DFT results

GGA-PBEsol predicts that NiCo₂Ru [P-6m2, No. 187] has a mass per unit volume of 10.25 g cm⁻³, a mean nearest-neighbour distance of 2.461 Å, a unit-cell edge length a of 2.553 Å, a lattice parameter c of 7.967 Å and an average Ru-site bond length (12 nearest neighbors) of 2.532 Å. GGA-PBEsol gives Hf₂YKSe₆ [Amm2, No. 38] a mass per unit volume of 5.732 g cm⁻³, a mean nearest-neighbour distance of 2.697 Å, a unit-cell edge length a of 10.27 Å, a length of lattice vector b of 7.211 Å, a lattice parameter c of 7.502 Å and a mean first-shell distance ⟨R⟩ for the Se site of 2.692 Å.